Calculated properties

formula & symmetry & case & method & Mg–Zn distance to the 3 nearest Zn neighbors [angstrom] & spring constant along the Mg–Zn axis for each of the 3 nearest Zn atoms [eV/Å²] \\
\hline
rhombohedral GaInZnO$_4$ & R3m & magnesium at an interstitial site, ordered cell, defect charge +2 & DFT-HSE06 & 2.43 & 5.9 \\